First-principles data

Ga3LaPd2 (P6/mmm, No. 191), neutral palladium antisite on the gallium site (PdGa), 36-atom cell by PBEsol → mean outward relaxation of the nearest neighbours around the defect 0.002 Å, max. displacement of host atoms 0.119 Å
ordered Si1.5Ge1.5N4 (Pm, No. 6), neutral nitrogen vacancy defect (VN) (site 7 of 8), 28-atom cell by PBE → mean outward relaxation of the nearest neighbours around the defect 0.139 Å, max. displacement of host atoms 0.815 Å
ordered W0.25Mo0.75N (P-6m2, No. 187), neutral nitrogen vacancy defect (VN) (next to 6 Mo), 32-atom cell by r²SCAN → mean outward relaxation of the nearest neighbours around the defect -0.024 Å, max. displacement of host atoms 0.062 Å
Mo2NbS8W (P3m1, No. 156), neutral molybdenum vacancy defect (VMo) (site 2 of 2), 36-atom cell by PBE+D3(BJ) → mean outward relaxation of the nearest neighbours around the defect 0.053 Å, max. displacement of host atoms 0.100 Å